Simulation summary

Within r2SCAN, the Be1 Se2 Zn1 (110) surface (space group #33) (ZnSe termination above ZnSe, from the bulk band edges) is found to have an electron affinity (EA) of 2.76 eV.
Hᵢ in Ba1 Cu2 F2 Se2 Sr1 (space group #99) was studied in HSE06 (remark: further charges may be stable), where its (+1/−1) level relative to the valence band maximum equals 1.12 eV and its (+1/−1) level's depth below the conduction band minimum equals 1.41 eV.
Interstitial H in monoclinic SiAs (space group C2/m) was studied in HSE06, where its (+1/−1) level relative to the valence band maximum equals 0.83 eV and its (+1/−1) level's depth below the conduction band minimum equals 0.69 eV.
Within r2SCAN with HSE06 band edges, Nᵢ in Be1 C1 N2 (space group #119) is found to have a number of unpaired electrons in the +1 charge state of 0.00, a number of unpaired electrons in the 0 charge state of 1, a number of unpaired electrons in the -1 charge state of 0.00, a number of unpaired electrons in the -2 charge state of 1 and a number of unpaired electrons in the -3 charge state of 0.00.
Within PBE0, the Sb(Sn)-V(Sn) associate in rutile tin(IV) oxide (space group #136) (remark: Sb_Sn–v_Sn(+1) can rearrange into a lower defect; the host may rearrange around Sb_Sn–v_Sn(+1); Sb_Sn–v_Sn can rearrange into a lower defect; v_Sn(0) can rearrange into a lower defect; the host may rearrange around v_Sn(0); v_Sn can rearrange into a lower defect) is found to have an E_bind for (Sb(Sn)–V(Sn))⁺¹ formed from Sb(Sn)⁺¹ + V(Sn)⁰ (isolated defects minus complex) of 0.61 eV.
Within r2SCAN, the (111) surface of YPt2 (space group Fd-3m) (ending in Y over Pt) is found to have a vacuum work function of 3.78 eV.
The (101) surface of LaRh2Sn4 (space group Pnma) (ending in Sn over Sn, Sn and 2 La) was studied in r2SCAN, where its surface formation energy equals 1.08 J/m2.
Cu at infinite dilution in L12 Pt₃Ag (space group #221) was studied in r2SCAN (remark: it replaces Ag), where its ΔH_sol at saturation equals 0.02 eV and its solute-induced volume change equals -4.6 Å³ per solute atom.